{"compound": "sublimation 1/2 Cu2(C15H28N3)2(s) → CuC15H28N3(g) (C15H28N3 has SMILES CN(C)C(=NC1CCCCC1)[N-]C1CCCCC1)", "system": "molecular crystal, space group P1̄, Z = 2 in the primitive cell", "method": "r2SCAN+rVV10//rev-vdW-DF2", "remark": "the same calculation in rev-vdW-DF2 missed its lab check on differences between like compounds", "static sublimation energy (no vibrations) [kJ/mol]": 345.1, "sublimation enthalpy at 298 K (estimated as the static energy minus 2RT) [kJ/mol]": 340.1}
{"compound": "alpha-aluminum(III) oxide", "space_group": "R3̄c", "system": "H–H defect pair (Hᵢ–Hᵢ), charge +1, spin 1/2, about C1 symmetry, nucleus: O with 1 H at 1.06 Å and 4 Al at 1.91 to 2.15 Å, 2.14 Å from the atom with the most spin", "method": "DD-PBE0 on HSE06 geometries", "remark": "this charge is never the stable one", "isotropic ¹⁷O hyperfine coupling a [MHz]": -51.3, "axial ¹⁷O hyperfine coupling b (A∥ = a + 2b) [MHz]": -19.4, "quadrupole coupling eQVzz/h of ¹⁷O [MHz]": -4.73, "net spin on the atom (in its Voronoi cell) [electrons]": 0.106}
{"compound": "an isolated pair of neutral Ti and Xe atoms", "system": "lowest electronic state found, head-on collision, by centre-of-mass energy", "method": "scalar-relativistic CCSD(T)", "remark": "not checked against measurements; less sure, as one determinant describes the pair poorly", "distance of closest approach (at 3 eV) [Å]": 2.183, "distance of closest approach (at 10 eV) [Å]": 1.822}
{"compound": "polar orthorhombic Pca21 phase of ZrO₂ in which yttrium replaces 6.25% of the cations, filling consecutive cation planes normal to c one at a time, and 1.56% of the oxygen atoms are removed for charge balance", "system": "zero stress, Zr₃₀Y₂O₆₃ supercell, homogeneous switching with the polar and spacer layers exchanging roles", "method": "r2SCAN+rVV10", "remark": "not checked against measurements", "switching barrier [meV per formula unit]": 30.0, "energy of the reversed state relative to the start, with the dopants left in place [meV per formula unit]": 14.3, "spontaneous polarization (half the charge switched along c) [μC/cm²]": 45.4}
{"compound": "a-In–Ga–Zn–O with cation ratio In:Ga:Zn = 1:1:2", "system": "O atom (bonded to 1 In and 3 Zn; 3.73 Å from the defect) at an O vacancy (charge 0; the missing O was bonded to 1 In, 1 Ga and 2 Zn; nearest metals Ga at 1.7 Å, Zn at 1.7 Å, In at 1.8 Å, Zn at 2.3 Å and In at 3.4 Å)", "method": "LAK on r2SCAN geometries", "remark": "such values missed their lab check; a learned potential made the glass", "quadrupole coupling C_Q of ¹⁷O [MHz]": -2.60}
{"compound": "beta-trisilicon tetranitride", "space_group": "P6₃/m", "system": "N-on-Si antisite, charge -2, spin 1/2, about C1 symmetry, nucleus: N with 2 N at 1.42 to 1.43 Å, part of the defect and with the most spin", "method": "HSE06", "principal ¹⁴N hyperfine value (smallest in size) [MHz]": -0.77, "principal ¹⁴N hyperfine value (middle in size) [MHz]": 0.91, "principal ¹⁴N hyperfine value (largest in size) [MHz]": 119, "core-polarization part of the isotropic ¹⁴N hyperfine coupling [MHz]": -38.9}
{"compound": "hydrogen-terminated silicon (111) with one Si-H bond per top-layer atom", "system": "etch step (*Si)3Si(NH2) + HCl(g) → (*Si)2SiCl(NH2) + *SiH (HCl breaking the Si-Si back bond), in-plane cell area of 1.15 nm²", "method": "rev-vdW-DF2//r2SCAN+rVV10", "remark": "not checked against measurements", "adsorption energy before reaction (negative if bound) [eV]": -0.36, "reaction energy (from the separated reactants to the product) [eV]": 0.06}
{"compound": "hydrogen diffusion from below toward the Ru(0001) surface", "system": "H coverage 1.7 atoms/nm², from the most stable site at 2.15–4.3 Å depth to the most stable subsurface site up to 2.15 Å deep, tunneling neglected", "method": "rev-vdW-DF2 + harmonic transition-state theory", "log10 of the rate constant in s⁻¹ (200 °C)": 5.4, "log10 of the rate constant in s⁻¹ (300 °C)": 6.8, "log10 of the rate constant in s⁻¹ (400 °C)": 7.7}